Calculated properties

| Crystal | Space group | System | Functional | Remark | Result |
|---|---|---|---|---|---|
| U4Ir4TlIn | P4/m, #83 | (001) plane strained biaxially by +2.25% | DFT (PBEsol) | - | density of states within about 0.2 eV of the Fermi energy 2.010 states/eV per atom; spin polarization P close to the Fermi level 42.77 %; largest local spin magnetic moment μ_spin 0.760 μB; elastic strain energy 10.56 meV per atom; avg. in-plane stress (+ = tension) 3.730 GPa |
| Fe2AsTe | P6_3/mmc, #194 | - | MS0 | - | density of states within about 0.2 eV of the Fermi energy 0.770 states/eV per atom; spin polarization P close to the Fermi level -7.93 %; largest local spin magnetic moment μ_spin 1.416 μB |
| Hf2TaS2Se4 | Cm, #8 | - | r2SCAN-L | - | density of states within about 0.2 eV of the Fermi energy 0.321 states/eV per atom |
| VPd7 | Fm-3m, #225 | - | HSE06 hybrid DFT | - | density of states within about 0.2 eV of the Fermi energy 0.549 states/eV per atom; spin polarization P close to the Fermi level 61.92 %; largest local spin magnetic moment μ_spin 2.384 μB |
| Sc4Fe | I4/m, #87 | uniaxial strain ∥ [001]: +1.5% | r2SCAN meta-GGA | - | density of states within about 0.2 eV of the Fermi energy 0.906 states/eV per atom; elastic strain energy 1.993 meV per atom; stress along the uniaxial loading direction (positive for tension) 1.810 GPa |
| Li7Cu | Fm-3m, #225 | - | WC | - | density of states within about 0.2 eV of the Fermi energy 0.436 states/eV per atom |
| TaNi7 | Fm-3m | +1.5% uniaxial strain along [110] | r2SCAN-L | - | density of states within about 0.2 eV of the Fermi energy 1.054 states/eV per atom |
| Zr4N3 | R3m, #160 | - | r2SCAN meta-GGA | doubtful: the average over energy may be far from the value at the Fermi level itself, and can even change the other way | density of states within about 0.2 eV of the Fermi energy 0.652 states/eV per atom |